{"formula": "CSi", "sg": "P63mc", "case": "niobium on the silicon sublattice at the Si core of a vacancy-type Frank partial, 4H polytype, Burgers vector 1/4[0001], line along ⟨11-20⟩, fault plane (0001), lowest core structure found, one defect per 12.3 Å of line", "xc": "dielectric-dependent r2SCAN hybrid on r2SCAN geometries", "remark": "the same calculation in r2SCAN missed its lab check in Si", "binding energy to the dislocation (positive if they attract, charge +1) [eV]": 1.33}
{"formula": "Si", "sg": "Fd-3m", "case": "interstitial Mo at the Frank partial of vacancy type, Burgers vector 1/3⟨111⟩, line along ⟨110⟩, fault plane (111), core structure: 5/7 ring, with every atom fourfold, one defect per 15.4 Å of line", "xc": "dielectric-dependent r2SCAN hybrid on r2SCAN geometries", "remark": "the same calculation in r2SCAN missed its lab check", "binding energy to the dislocation (positive if they attract, charge 0) [eV]": 1.13}
{"formula": "C", "sg": "Fd-3m", "case": "Co dopant on the C lattice site at the Shockley partial with 30° between its line and Burgers vector, Burgers vector 1/6⟨112⟩, line along ⟨110⟩, glide plane (111), core structure: glide set, with its core atoms paired along the line, one defect per 10.1 Å of line", "xc": "r2SCAN", "remark": "this method missed its lab check in Si", "binding energy to the dislocation (positive if they attract, Fermi level 0.07 eV above the valence band) [eV]": 1.55, "binding energy to the dislocation (positive if they attract, Fermi level 4.16 eV above the valence band) [eV]": 3.29}
{"formula": "GaAs", "sg": "F-43m", "case": "Sn on Ga's site at the Ga core of the 90° Shockley partial, Burgers vector 1/6⟨112⟩, line along ⟨110⟩, glide plane (111), core structure: glide set, with the double-period reconstruction, one defect per 16.0 Å of line", "xc": "HSE06 on r2SCAN geometries", "remark": "the same calculation in r2SCAN missed its lab check in Si; includes the potential of a charged line, which depends on the cell", "binding energy to the dislocation (positive if they attract, charge +1) [eV]": 0.81}
{"formula": "Ge", "sg": "Fd-3m", "case": "Ge-site C at a perfect (undissociated) screw dislocation, Burgers vector 1/2⟨110⟩, line along ⟨110⟩, core structure: glide set, reconstructed with a double period, one defect per 16.1 Å of line", "xc": "dielectric-dependent r2SCAN hybrid on r2SCAN geometries", "remark": "the same calculation in r2SCAN missed its lab check in Si; an electronic state is unsure", "binding energy to the dislocation (positive if they attract, charge 0) [eV]": 0.29}
{"formula": "AlN", "sg": "P63mc", "case": "Na interstitial at the (a+c)-type threading dislocation of mixed character, Burgers vector 1/3⟨11-23⟩, line along [0001], glide plane (1-100), lowest core structure found, one defect per 10.0 Å of line", "xc": "dielectric-dependent r2SCAN hybrid on r2SCAN geometries", "remark": "the same calculation in r2SCAN missed its lab check in Si; the core shifts or is rebuilt, so it depends on the defects' spacing; may not be converged with the cell's size", "binding energy to the dislocation (positive if they attract, charge +1) [eV]": 4.13}
{"formula": "Au", "sg": "Fm-3m", "case": "germanium replacing gold at the 60-degree (1/2)⟨110⟩ dislocation, Burgers vector 1/2⟨110⟩, line along ⟨110⟩, glide plane (111), one defect per 8.7 Å of line", "xc": "PBEsol", "remark": "the same calculation in r2SCAN missed its lab check in other metals", "binding energy to the dislocation (positive if they attract) [eV]": 0.16}
{"formula": "InP", "sg": "F-43m", "case": "Cu_In substitutional defect at a 90° Shockley partial with In core, Burgers vector 1/6⟨112⟩, line along ⟨110⟩, glide plane (111), core structure: glide set, with the double-period reconstruction, one defect per 16.7 Å of line", "xc": "dielectric-dependent r2SCAN hybrid on r2SCAN geometries", "remark": "the same calculation in r2SCAN missed its lab check in Si", "binding energy to the dislocation (positive if they attract, Fermi level 64% of the way up the gap, charge 0 at the core and -2 in the bulk) [eV]": 1.14}
{"formula": "GaP", "sg": "F-43m", "case": "C_P substitutional defect at a 30° Shockley partial with P core, Burgers vector 1/6⟨112⟩, line along ⟨110⟩, glide plane (111), core structure: glide set, with its core atoms paired along the line, one defect per 15.4 Å of line", "xc": "dielectric-dependent r2SCAN hybrid on r2SCAN geometries", "remark": "the same calculation in r2SCAN missed its lab check in Si; includes the potential of a charged line, which depends on the cell", "binding energy to the dislocation (positive if they attract, charge -1) [eV]": 0.53}
{"formula": "GaN", "sg": "P63mc", "case": "Na interstitial at an a-type TED, Burgers vector 1/3⟨11-20⟩, line along [0001], glide plane (1-100), core structure: 5/7 ring, one defect per 10.4 Å of line", "xc": "r2SCAN", "remark": "this method missed its lab check in Si", "binding energy to the dislocation (positive if they attract, Fermi level 1.14 eV above the valence band) [eV]": 3.33, "binding energy to the dislocation (positive if they attract, Fermi level 1.99 eV above the valence band) [eV]": 4.20}
{"formula": "Ir", "sg": "Fm-3m", "case": "Ir-site Sb impurity at the edge dislocation (b = 1/2⟨110⟩), Burgers vector 1/2⟨110⟩, line along ⟨112⟩, glide plane (111), one defect per 9.4 Å of line", "xc": "RPBE on PBEsol geometries", "remark": "the same calculation in r2SCAN missed its lab check in other metals", "binding energy to the dislocation (positive if they attract) [eV]": 1.85}
{"formula": "AlAs", "sg": "F-43m", "case": "hydrogen interstitial at the As-core 90-degree Shockley partial, Burgers vector 1/6⟨112⟩, line along ⟨110⟩, glide plane (111), core structure: glide set, with the double-period reconstruction, one defect per 16.1 Å of line", "xc": "dielectric-dependent r2SCAN hybrid on r2SCAN geometries", "remark": "the same calculation in r2SCAN missed its lab check in Si; includes the potential of a charged line, which depends on the cell", "binding energy to the dislocation (positive if they attract, charge -1) [eV]": 1.38}